Calculated properties

| formula | symmetry | case | theory | remark | result |
|---|---|---|---|---|---|
| rhombohedral Cd2Hg2Te5Zn | R3m, #160 | biaxially strained by -0.75% in the (0001) plane | PBE | - | cell length a 4.596 Å; unit-cell parameter c 57.06 Å; crystal density 6.345 g cm⁻³; average nearest-neighbor distance ⟨d_NN⟩ 2.804 Å; d_min(Cd–first shell) 2.842 Å; longest Cd bond length in the first coordination shell 2.864 Å |
| rhombohedral BiNaS2 | R-3m, #166 | -1.5% (0001) biaxial strain, out-of-plane dimension fixed | PBE | without LO-TO splitting | highest Γ-point phonon frequency 256 cm^-1 |
| hexagonal HgMgNa2 | P6_3/mmc, #194 | - | PET-MAD-S 1.6 (machine-learned potential) | - | lowest Γ-point phonon frequency excluding acoustic modes (imaginary reported as negative) 33.20 cm^-1 |
| tetragonal AsNb | I4_1md, #109 | - | r2SCAN | - | G_H 94.80 GPa; polycrystalline Young's modulus (Hill) 240.2 GPa; elastic stiffness c11 288.8 GPa; elastic stiffness c12 142.5 GPa; elastic stiffness c13 114.9 GPa; elastic stiffness c33 235.6 GPa |
| orthorhombic BrCl2Na3 | Immm, #71 | - | PBE | - | G_H 13.23 GPa; polycrystalline Young's modulus (Hill) 33.19 GPa |
| orthorhombic HfO6PbSnSr | Pmmm, #47 | at 12 GPa | MACE-MPA-0 (machine-learned potential) | - | average volume per atom 13.2 A^3/atom |
| C2Sr-II | - | ε_[001] = -3%, uniaxial | optB88-vdW | doubtful | hole eff. mass (directional harmonic avg.) 5.385 m_0 |
| trigonal Al3As2Sb | P3m1, #156 | under uniaxial strain of +1.5% in the [0001] direction, other dimensions fixed | HSE06@PBE | - | calculated lowest direct band-gap energy E_dir 1.268 eV |
| monoclinic GeO5Y2 | C2/c, #15 | biaxially strained by -0.8% in the (001) plane | PBE | - | electron effective mass 0.47 m_0 |
| hexagonal AlB3Mn2V2 | P6_3/mmc, #194 | - | PBE | - | maximum local spin moment 1.740 μB |
| S2W | - | two-dimensional crystal, uniaxial Δa/a_0 = +0.5%, with a the shortest lattice vector | PBE | - | E_vac − E_CBM 3.91 eV |
| tetragonal Co3Fe2Ni3 | P4mm, #99 | biaxially strained by -3% in the (001) plane | PBEsol | - | total magnetic moment per atom 1.45 Bohr magnetons per atom |
| HfVC | P3m1 | - | PBE | - | Fermi-surface average of v_F 2.145 10⁵ m/s; electron spin polarization in an energy window around E_F -10.88 %; maximum local spin moment 0.322 μB |
| hexagonal ReS4W | P-6m2, #187 | - | rev-vdW-DF2 | - | crystal density 7.737 g cm⁻³; average nearest-neighbor distance ⟨d_NN⟩ 2.411 Å; cell length a 3.181 Å; unit-cell parameter c 12.21 Å; mean distance d_avg of the 6 nearest atoms from the W site 2.420 Å |
| monoclinic InSe | - | - | optB88-vdW | - | average volume per atom 28.0 A^3/atom |
| MgCd5S3Te3 | Pm | - | r²SCANh | - | calculated lowest direct band-gap energy E_dir 1.610 eV |
| hexagonal KPZn | P6_3/mmc, #194 | biaxially strained by +1% in the (0001) plane | PBE | - | average in-plane stress (tensile positive) 1.369 GPa |
| orthorhombic CaPbPd2Zr | Cmmm, #65 | at 3 GPa | rSCAN | - | electronic density of states near the Fermi level (within about 0.2 eV) 0.475 states/eV per atom |
| anti-bixbyite Be3P2 | - | - | PBEsol | - | average volume per atom 13.0 A^3/atom |
| tetragonal O2SnZn | P4mm, #99 | at 2 GPa | HSE06@PBE | - | calculated lowest direct band-gap energy E_dir 2.170 eV |
| trigonal AlBN2 | P3m1, #156 | at 10 GPa | MACE-MPA-0 (machine-learned potential) | - | average volume per atom 8.0 A^3/atom |
| orthorhombic MoNa2O6Ti | Pmm2, #25 | - | PBE | - | average volume per atom 12.2 A^3/atom |
| beta-AlLi | - | - | PBEsol | without LO-TO splitting | highest Γ-point phonon frequency 368 cm^-1 |
| trigonal Cd3MgS6Zn2 | P3m1, #156 | - | HSE06@PBE | - | calculated lowest direct band-gap energy E_dir 2.273 eV |